Calculated properties

gas-phase EI fragmentation CoOI + e⁻ → [CoO]⁺ + I + 2e⁻
functional: r²SCAN-D4//ωB97X-D3(BJ)
remark: not checked against measurements
0 K thermochemical threshold energy: 11.68 eV

bare Mo(110) vs. amorphous Si$_{3}$N$_{4}$ (4.3 nm⁻² NH$_{2}$, 4.3 nm⁻² NH), initial uptake of MoCl5 after the inhibitor pyrrole (100 Pa; a layer with a one-molecule gap in each cell wherever it stays), gas-phase precursor at a pressure of 10 Pa
functional: transition-state theory on optB88-vdW//r²SCAN+rVV10 (no better than guessing on published processes)
remark: r2SCAN+rVV10 missed its lab check on sticking probabilities; first steps on ideal surfaces, not a film's selectivity; one patch of a glass that a learned potential made; the slab has a lower form; this approach missed its lab check on selectivity; uptake on Mo(110) is rough; uptake on Si3N4 is rough
base-10 logarithm of the uptake rate on Mo(110) relative to Si$_{3}$N$_{4}$ at 250 °C: 0.0
base-10 logarithm of the uptake rate on Mo(110) relative to Si$_{3}$N$_{4}$ at 400 °C: 0.0
base-10 logarithm of the uptake rate on Mo(110) relative to Si$_{3}$N$_{4}$ at 550 °C: 0.3

bond scission of adsorbed CHCHCHCHCCC that gives CCHCHCHCCC* and H* on molybdenum (110)
functional: harmonic transition-state theory on rev-vdW-DF2
remark: this method missed its lab check on barriers
log10 k$_{f}$(200 °C) in s⁻¹: 9.8
log10 k$_{f}$(300 °C) in s⁻¹: 10.4
log10 k$_{f}$(400 °C) in s⁻¹: 10.9
300 °C reverse rate constant per site at unit coverages, log10(k/s⁻¹): 5.7

otherwise clean Si(001)-2×1 with an in-plane strain of +1.5%, reaction SiH2* → SiH* + H* (decomposition of an adsorbed fragment; the group's H moves to a surface Si atom that is bonded to its site) bridging neighbouring atoms of two dimers in one row (Si and Si), 2.44 nm² surface cell
functional: transition-state theory on rev-vdW-DF2//r²SCAN+rVV10
remark: r2SCAN+rVV10 missed its lab check on barriers; a bare dimer is flat rather than buckled in some state; a state with two lone dangling bonds may have a lower, spin-polarized form; its electronic state is in doubt; on this stretched face a flat dimer may be lower
log10[k(400 °C)/s⁻¹]: 8.0
log10[k(600 °C)/s⁻¹]: 9.2
log10[k(800 °C)/s⁻¹]: 10.0
log10[k(1000 °C)/s⁻¹]: 10.5

the intermediate in the aqueous cleavage of the Si-O bond of Si(OH)3-OTi(OH)3 (a cluster model of a silicate of Ti) by water, 3 further explicit waters, in pure water, associative path; at this point: adduct
functional: B3LYP-D4/C-PCM
Si-O bond distance (bond to the leaving group): 1.783 Å

gaseous Hf(OtBu)2⁻, anion of: bis(tert-butoxo)hafnium
functional: ωB97M-V//ωB97X-D3(BJ)
spin degeneracy of the electronic ground state: 2

HCl adsorption on AlN(0001) with F coverage of three quarters relative to the top Al atoms, not dissociated, surface concentration 1.00E14 cm-2
functional: r²SCAN+rVV10
remark: the slab has an unscreened polarization field; at best metastable, as a reacted form is lower in r2SCAN+rVV10; a bond of the surface opens
shortest interfacial Cl-Al bond, adsorbate Cl to substrate Al: 2.31 Å
closest H···F hydrogen-bonding contact, adsorbate Cl-H as donor: 1.35 Å
largest Cl-H bond length change, adsorbed minus free molecule: 0.129 Å

B33 TiNi (Cmcm), axes a < c < b
functional: RPBE + Boltzmann transport with electron-phonon scattering
remark: the same calculation in r2SCAN missed its lab check
a-axis phonon-limited resistivity at 295 K: 31.9 μΩ-cm
ρ$_{b}$(295 K), phonon-limited: 41.5 μΩ-cm
c-axis phonon-limited resistivity at 295 K: 37.9 μΩ-cm
phonon-limited electrical resistivity at 295 K from the direction-averaged conductivity: 36.7 μΩ-cm
electron mean free path λ at 295 K, from the ρλ product and the phonon-limited resistivity: 5.48 nm

P63mc phase of GaN incorporating 1.2×10²¹ Ge atoms per cm³ in place of 2.78% of its Ga atoms, periodically repeated neutral dopants, lattice constants fixed at the undoped r2SCAN values, no SOC
functional: LAK on r²SCAN geometries
remark: not checked against measurements
E$_{F}$ − E$_{C}$ (rigid-band approximation, undoped host at the same electron concentration): 1.299 eV
g(E$_{F}$) of the undoped host in the rigid-band model at equal electron concentration: 2e+21 per eV per cm³

amorphous oxide with a metal composition of In:Ga:Zn = 1:3:6, Zn atom (bonded to 4 O at 1.89 to 2.21 Å), undefected host, quenched structure no. 3
functional: r2SCAN meta-GGA
remark: such values missed their lab check; a learned potential made the glass
QCC C_Q for Zn-67: 33.1 MHz
EFG asymmetry parameter η: 0.70

Ge(001)-(2×1):H surface, apart from the reacting sites, reaction GeH3* + H* → GeH2* + H2(g) (elimination from an adsorbed fragment; the group's H leaves with the other site's H) at neighbouring atoms of two dimers in one row (Ge-GeH3 and Ge-H), 2.56 nm² surface cell
functional: HSE06-D3(BJ)//r²SCAN+rVV10 with a ωB97M-V cluster correction
remark: not checked against measurements; no saddle was found
E$_{a}$: 2.29 eV

two-atom system of uncharged Ar and Sc in free space, energies in the center-of-mass system, collision at zero impact parameter, lowest state found
functional: scalar-relativistic MP2
remark: not checked against measurements
closest-approach distance at 1 eV: 2.299 Å
closest-approach distance at 3 eV: 1.962 Å
closest-approach distance at 10 eV: 1.624 Å
closest-approach distance at 30 eV: 1.307 Å
closest-approach distance at 100 eV: 0.964 Å
closest-approach distance at 300 eV: 0.720 Å

bare Ru(0001), ordered monolayer of the amine C6H7N (R-NH2 → RNH2*, R = phenyl), 3.17 molecules per nm², 1 per cell
functional: rev-vdW-DF2
avg. no. of bonds to substrate: 1 per molecule
N_ads–Ru_surf bond distance: 2.24 Å

gaseous ScS, name: scandium monosulfide
functional: ωB97M-V without VV10//ωB97X-D3(BJ)
remark: not checked against measurements
orientationally averaged static electronic polarizability: 19.5 Å³

alpha-quartz silica (P3$_{2}$21), substitutional S impurity at the O site (S$_\text{O}$), most favourable atomic arrangement for each defect charge
functional: DD-r²SCAN
remark: the supercell may bias an open shell's anisotropy; not checked against measurements
lowest principal value of the elastic dipole tensor for q = +1, E$_{F}$ = E$_{VBM}$ (positive = expansive): 0.0 eV
second-largest principal value of the elastic dipole tensor P$_{ij}$ at q = +1 with the Fermi level at the valence band edge (positive sign for expansion): 1.4 eV
P$_{1}$ in the +1 charge state for E$_{F}$ = E$_{v}$ (elastic dipole principal values ordered P$_{1}$ ≥ P$_{2}$ ≥ P$_{3}$, positive for dilatation of the crystal): 7.3 eV

4H-silicon carbide (P6$_{3}$mc), C-vacancy pair (C$_\text{Si}$–V$_\text{Si}$), 4H polytype, charge -3, spin 1/2, on the hexagonal site of Si and the quasi-cubic site of Si, about Cs symmetry, nucleus: C with 1 C at 1.69 Å and 3 Si at 1.92 to 1.95 Å, 2.74 Å from the atom with the most spin
functional: DD-PBE0 on HSE06 geometries
¹³C Fermi contact term a: 20.9 MHz
b(¹³C) (where A∥ = a + 2b): 4.48 MHz
integrated spin magnetization in the atom's Voronoi volume: 0.041 electrons

amorphous oxide with a metal composition of In:Ga:Zn = 1:2:1, Zn atom (with a share of the trapped electrons; neighbours O at 1.96, 2.02 and 2.09 Å; nearest metal Zn at 2.55 Å; 1.59 Å from the defect) at an O vacancy (charge 0; the missing O was bonded to 1 Ga and 3 Zn; nearest metals Zn at 1.5 Å, Zn at 1.6 Å, Zn at 1.6 Å, Ga at 2.7 Å and In at 3.5 Å)
functional: r²SCAN ΔSCF
remark: not checked against measurements; a learned potential made the glass
Zn 2p XPS binding energy shift vs. the mean over Zn atoms in the defect-free film: -0.17 eV

Al(CH3CH(CH2)CH3)3 + TiI4 → Al(CH3CH(CH2)CH3)3I + TiI3 (all species adsorbed, γ-TiAl(110), Al termination)
functional: rev-vdW-DF2
remark: this method missed its lab check; an adsorbed state has a lower form, perhaps behind a barrier; the program warned about an electronic state; close to its periodic image, so may depend on the cell's size; a lower minimum lies just before the saddle; only an estimate, as no saddle converged; the top lies below the separated reactants or products
E$_{TS}$ − E$_{IS}$, with the reactants adsorbed separately as the initial state: -0.79 eV

nickel monoaluminide (Pm-3m), titanium–carbon pair, where titanium replaces aluminum and carbon is displaced from the center of a vacant nickel site,, CsCl-type structure, 108-site supercell, pair separation 4.54 Å, lattice-site separation 4.75 Å, no shared host neighbors, C coordinated by 1 Ni and 4 Al
functional: r2SCAN meta-GGA
remark: not checked against measurements; the lone C has another site of nearly the same energy; may include binding to the vacancy beside C
binding energy E$_{b}$ (positive values indicate an attractive interaction): 0.036 eV

amorphous InGaZnO$_{4}$ with a low mass density of 5.53 g cm⁻³, O atom (neighbours Ga at 1.90 Å (which has 4 O), Zn at 2.03 Å (4 O), Zn at 2.05 Å (4 O), Zn at 2.08 Å (4 O)), pristine, quenched model 3, 1 eV broadening, energies calibrated against the measured ZnO peak
functional: r²SCAN with half a core hole
remark: such values missed their lab check; a learned potential made the glass
oxygen K-edge XAS onset (0.25 Mb cross-section threshold): 532.38 eV
O K-edge XAS centroid (528–548 eV): 538.90 eV
oxygen K-edge absorption peak energy (1st of 3 peaks): 534.7 eV
O K-edge photoabsorption peak location (no. 2 of 3): 539.4 eV
O K-edge XANES peak position (peak 3 of 3): 547.4 eV

gas-phase ion-pair formation e⁻ + GaMe3(OH2) → GaMe2(OH2)⁺ + CH3⁻ + e⁻
functional: ωB97M-V//ωB97X-D3(BJ)
remark: not checked against measurements
0 K thermochemical threshold energy: 8.30 eV

layered hexagonal GaN co-doped with 8.33 cat% Mg and 8.33 cat% Hf, held flat, zero external stress, random alloy modelled by one Ga$_{40}$Mg$_{4}$Hf$_{4}$N$_{48}$ SQS
functional: HSE06 on r²SCAN+rVV10 geometries
remark: this method missed its lab check
calculated band-gap energy (counting any defect levels): 2.6 eV

bare TiN(100), (2,4-dimethylpentadienyl)(ethylcyclopentadienyl)ruthenium adsorbed on a full inhibitor layer of trimethoxy(propyl)silane (bound by Si(nPr)(OMe)3 → SiC5H13O2* + CH3O*; 1.7 per nm²), less one molecule per cell,, 1.78 nm² cell
functional: transition-state theory on r²SCAN+rVV10
remark: not checked against measurements; its electronic state is in doubt; with estimated vibrations
activation energy for molecular desorption from the Arrhenius equation at 250 °C: 0.96 eV
log10 of the desorption prefactor of the molecularly adsorbed species in s⁻¹ at 250 °C: 18.9
150 °C rate constant for desorption as the intact molecule, as log10(k/s⁻¹): 7.4
250 °C rate constant for desorption as the intact molecule, as log10(k/s⁻¹): 9.7
350 °C rate constant for desorption as the intact molecule, as log10(k/s⁻¹): 11.1

Si2N2O (Cmc21), vacancy of O, net spin 0 μB at charge 0 and 1 μB at charge -1
functional: DD-r²SCAN
remark: such values missed their lab check
E$_{em}$ for electron capture at q = 0 (vertical, if radiative): 0.34 eV
optical ionization energy (vertical) for electron detrapping from charge -1: 2.55 eV
vertical photoluminescence energy for hole capture at charge -1: 5.50 eV
Franck-Condon photoionization energy for hole release from charge 0: 7.71 eV

amorphous Ga-Zn-O with Ga:Zn = 5:1, O atom (neighbours Ga at 1.84 Å (which has 4 O), Ga at 1.91 Å (3 O), Ga at 2.00 Å (5 O); 3.38 Å from the defect) at an O vacancy holding one H (charge 0; as H on metal; the missing O was bonded to 3 Ga; nearest metals Ga at 1.8 Å, Ga at 2.0 Å, Ga at 2.1 Å, Ga at 3.2 Å and Ga at 3.4 Å)
functional: LAK on r²SCAN geometries
remark: not checked against measurements; a learned potential made the glass; it may ionize in a larger cell; this form is never the stable one in HSE06
one-third of the trace of the ¹⁷O hyperfine tensor: -71.0 MHz
oxygen-17 principal hyperfine parameter A of smallest magnitude: -61.9 MHz
¹⁷O hyperfine coupling A$_{yy}$ (intermediate-magnitude principal value): -62.6 MHz
largest-magnitude principal component of the oxygen-17 hyperfine interaction: -88.5 MHz

bond scission of adsorbed CH$_{2}$NH that gives CH$_{2}$N* and H* on cobalt (0001)
functional: optB88-vdW//rev-vdW-DF2
remark: not checked against measurements
reaction energy for separately adsorbed reactants and products: -0.48 eV

nonpolar orthorhombic Pbcn polymorph of Hf$_{0.5}$Zr$_{0.5}$O$_{2}$ in which Ga occupies 3.12% of the metal positions and F occupies 1.56% of the anion positions, zero external stress, random alloy modelled by one Zr$_{16}$Hf$_{15}$GaO$_{63}$F SQS
functional: r2SCAN meta-GGA
remark: not checked against measurements
relative energy (polar Pca2_1 phase = 0): 38.8 meV per formula unit

amorphous hydrogenated silicon with 10 at.% hydrogen content (simulated as H$_{12}$Si$_{108}$), reaction Si-Si + H2 → Si-H + H-Si of one molecule with one Si-Si bond, at one 2.37 Å bond picked for a low transition state, with the attacked Si bonded to 4 Si, and the leaving Si to 4 Si at angles of 84°, 121° and 131° to the bond, before the molecule comes
functional: r²SCAN+rVV10
remark: a learned potential made the glass
partial charge of the attacked silicon from Bader analysis: 0.00 e
Bader effective charge of the departing Si atom: 0.04 e

amorphous In-Ga oxide (In:Ga = 2:1), In atom (bonded to 6 O; 2.84 Å from the defect) at interstitial H (charge -1; as H on metal; nearest metals In at 1.9 Å, In at 1.9 Å, In at 2.8 Å, In at 3.0 Å and In at 3.3 Å)
functional: HSE06 on r²SCAN geometries
remark: such values missed their lab check, which had only other elements; a learned potential made the glass; usually not the lowest form at this charge; includes a lasting rearrangement of the glass
QCC C_Q for In-115: -289 MHz

O on N's site in a stack of amorphous SiO2 between TiN(001) electrodes with 1.7 more O per nm², in the electrode's outer plane at interface 1, at a site bonded to 5 Ti, 8.6×10¹³ per cm²
functional: HSE06 hybrid DFT
remark: one site in one model; only its sign was checked against measurements
ΔΦ$_{B}$,n (> 0 when the effective work function increases): -0.03 eV

the gas-phase reaction ZnH(NMe2) → ZnH2 + MeN=CH2
functional: ωB97M(2)//PBE0-D3(BJ)
remark: not checked against measurements
reaction enthalpy at 298 K: 109.9 kJ mol⁻¹

intergranular diffusion of Ge along the Σ9 (221)[1-10] symmetric tilt boundary in fcc Au
functional: RPBE
remark: the same calculation in r2SCAN missed its lab check; may depend on the cell's width
activation energy in the easiest direction minus the bulk value: -0.06 eV
E$_{a}$,gb(min) − E$_{a}$,bulk + ΔE$_{seg}$: -0.30 eV